First-principles data

compound	space group	system	functional	remark	surface energy [J/m2]
(110)-oriented BiHgBaNa surface	F$\bar{4}$3m	film thickness 14.1 Å	PBEsol+D3(BJ)	doubtful: it includes the strain energy of another functional's geometry	0.7